Computed values

r2SCAN on HSE06 geometries run on gallium mononitride, Ca_Ga-Zn_Ga associate, charge -1, spin 1/2, about Cs symmetry, nucleus: Ga with 4 N at 1.91 to 1.96 Å, 3.42 Å from the atom with the most spin, mean of 2 alike (remark: the isotropic part lacks core polarization; in a test radical the isotropic part was over 25% off the all-electron value) finished: A_iso(⁶⁹Ga) = -10.6 MHz, ⁶⁹Ga anisotropic hyperfine parameter b (A∥ = a + 2b) = 0.39 MHz